bare Au(111) substrate, ordered monolayer of the alkyne C14H26 (R-C≡CH → RCC* + ½ H2, R = dodecyl), packing density 5.49 molecules/nm², 2 per supercell
functional: r²SCAN+rVV10 on rev-vdW-DF2 geometries
remark: this kind of calculation missed its lab check; such changes were mostly too negative; without the herringbone reconstruction
work function difference (coated minus uncoated): -2.23 eV

bare ZrN(100), ordered monolayer of the carboxylic acid C19H38O2 (R-COOH → RCOO* + ½ H2, R = octadecyl), 4.77 molecules per nm², 1 per cell
functional: BEEF-vdW on rev-vdW-DF2 geometries
remark: this kind of calculation missed its lab check; such changes were mostly too negative
work function difference (coated minus uncoated): 0.27 eV

bare Ta(110) substrate, ordered monolayer of the alkyne C8H6 (R-C≡CH → RCC* + ½ H2, R = phenyl), packing density 4.35 molecules/nm², 2 per supercell
functional: rev-vdW-DF2
remark: this kind of calculation missed its lab check; such changes were mostly too negative
work function difference (coated minus uncoated): -0.80 eV

clean (10-10) facet of GaN, ordered monolayer of the thiol C11H25NS (R-SH → RS* + H*, R = 11-aminoundecyl, H* on a surface anion), packing density 4.06 molecules/nm², 2 per supercell
functional: BEEF-vdW on rev-vdW-DF2 geometries
remark: this kind of calculation missed its lab check; such changes were mostly too negative
Φ_coated − Φ_uncoated (step in E_vac at zero band bending): -0.89 eV